Calculated properties

| crystal | symmetry | case | theory | quadrupole coupling eQVzz/h of ⁶⁹Ga [MHz] | net spin on the atom (in its Voronoi cell) [electrons] |
|---|---|---|---|---|---|
| wurtzite gallium(III) nitride | P6_3mc | Ga vacancy neighboring a B-on-Ga substitution, charge 0, spin 3/2, about C1 symmetry, nucleus: Ga with 4 N at 1.92 to 1.95 Å, 5.44 Å from the atom with the most spin | r2SCAN on HSE06 geometries | 10.4 | -0.007 |